DFT results

Formula, Method, Remark, ΔE of dissociation at 0 K [eV]
gas-phase fragmentation of the SeOBr2⁻ anion to SeBr2⁻ and atomic oxygen, ωB97M-V//ωB97X-D3(BJ), not checked against measurements, 3.91
gas-phase dissociation Ru(CO)3(PMe3)⁺ → Ru(CO)2(PMe3)⁺ + CO, ωB97M-V//ωB97X-D3(BJ), not checked against measurements; far from the other functionals, 1.59
unimolecular decomposition WOBr2⁻ → Br⁻ + WOBr in vacuum, ωB97M-V//ωB97X-D3(BJ), not checked against measurements, 2.82
gas-phase dissociation Te(iPr)F⁻ → TeF + iPr⁻, ωB97M-V//ωB97X-D3(BJ), not checked against measurements, 3.41
fragmentation pathway [SO2Br2]⁺ → SO2Br + [Br]⁺ (gas phase), ωB97M-V//ωB97X-D3(BJ), not checked against measurements, 2.45
the gas-phase dissociation HfCl2(OtBu)⁺ → HfCl(OtBu) + Cl⁺, ωB97M-V//ωB97X-D3(BJ), not checked against measurements; the spin-orbit correction may lower a closed shell slightly too much, 11.10
gas-phase dissociation RuCpMe(CO)⁺ → RuCp(CO) + CH3⁺, ωB97M-V//ωB97X-D3(BJ), not checked against measurements, 5.04
unimolecular decomposition IrOF2⁻ → O⁻ + IrF2 in vacuum, ωB97M-V//ωB97X-D3(BJ), "not checked against measurements; unsure, as CCSD(T) disagrees; includes a large, rough spin-orbit shift", 5.36
"reaction CuHCl⁺(g, rearranged) → CuH(g) + Cl⁺(g)", ωB97M-V//ωB97X-D3(BJ), not checked against measurements; the double hybrid and the other functionals disagree, 8.20
H loss from GeH3(CF3)⁺ to give GeH2(CF3)⁺ in the gas phase, ωB97M-V//ωB97X-D3(BJ), not checked against measurements, 1.50
gas-phase fragmentation of the POBr⁻ anion to PO⁻ and atomic bromine, ωB97M-V//ωB97X-D3(BJ), not checked against measurements, 3.48
gas-phase dissociation BEt2Cl⁻ → BEtCl⁻ + C2H5, ωB97M-V//ωB97X-D3(BJ), not checked against measurements; the ion is at best metastable, 3.22